First-principles data

formula; system; method; remark; number of cleaved back bonds in the supercell
a-HfO2 surface after ligand exchange of 3.3 OH/nm² by F, starting from 6.7 OH/nm²; periodic surface cell, 1.20 nm² in area; r2SCAN+rVV10; "a rebuilt layer, which a real surface needn't reach; one patch of a glass that a learned potential made"; 3
rearranged model of NH2- and NH-bearing amorphous Si3N4 with HF adsorbed at an areal density of 1.7 nm⁻²; periodic surface cell, 1.16 nm² in area; r2SCAN+rVV10; "a rebuilt layer, which a real surface needn't reach; one patch of a glass that a learned potential made"; 3
initially clean Al(110) after adsorption of 4.4 I atoms per nm²; periodic surface cell, 0.90 nm² in area; r2SCAN+rVV10; -; 0.0
initially clean Cu(111) after adsorption of 9.1 I atoms per nm²; periodic surface cell, 0.66 nm² in area; r2SCAN+rVV10; a rebuilt layer, which a real surface needn't reach; 9
otherwise bare amorphous InGaZnO4 slab carrying 0.9 adsorbed HCl per nm²; periodic surface cell, 1.16 nm² in area; r2SCAN+rVV10; one patch of a glass that a learned potential made; 0.0
rearranged form of fluorinated rutile TiO2(110), with terminal F and bridging F, after replacing 0.9 O per nm² by 2 F each; periodic surface cell, 1.15 nm² in area; r2SCAN+rVV10; sensitive to the slab's thickness; 0.0
NH2/NH3-terminated AlN(0001) (3:1, one ligand on every top Al) after NH2-to-Cl exchange at 6.0 sites/nm²; periodic surface cell, 1.00 nm² in area; r2SCAN+rVV10; "a rebuilt layer, which a real surface needn't reach; the polar slab has an unscreened field"; 3
rearranged form of fluorinated β-Ga2O3(010), with terminal F and bridging F, after replacing 0.7 O per nm² by 2 F each; periodic surface cell, 1.37 nm² in area; r2SCAN+rVV10; -; 0.0
a rearranged form of amorphous SiO2 with F, after replacing 2.8 O per nm² by 2 F each; 1.45 nm² cell; r2SCAN+rVV10; one patch of a glass that a learned potential made; 0.0
initially bare InP(110) surface at HBr coverage of 4.1 nm⁻²; periodic surface cell, 1.47 nm² in area; r2SCAN+rVV10; -; 0.0
initially clean Ir(111) after adsorption of 11.8 Br atoms per nm²; periodic surface cell, 0.76 nm² in area; r2SCAN+rVV10; a rebuilt layer, which a real surface needn't reach; 9
Ge(111) with top-site H termination (one H per top Ge atom) and 2.4 I per nm² substituted for H; periodic surface cell, 1.25 nm² in area; r2SCAN+rVV10; -; 0.0
hydroxylated rutile SnO2(110), with 4.7 terminal OH and 4.7 bridging OH per nm², after adsorbing 0.8 HF per nm²; 1.29 nm² cell; r2SCAN+rVV10; sensitive to the slab's thickness; 0.0
hydroxylated monoclinic ZrO2(-111), with 4.5 bridging OH per nm², after adsorbing 1.5 HCl per nm²; 1.33 nm² cell; r2SCAN+rVV10; a rebuilt layer, which a real surface needn't reach; 4
initially clean Ni(111) after adsorption of 4.8 S atoms per nm²; periodic surface cell, 0.62 nm² in area; r2SCAN+rVV10; -; 0.0
OH/H-terminated Si(100)-(2×1), one OH and one H per dimer with the OH all on one side of the row, with 3.4 OH per nm² replaced by F; periodic surface cell, 1.18 nm² in area; r2SCAN+rVV10; -; 0.0
originally bare (10-10) face of wurtzite-type ZnO after uptake of 0.7 HCl molecules per square nanometer; periodic surface cell, 1.34 nm² in area; r2SCAN+rVV10; -; 0.0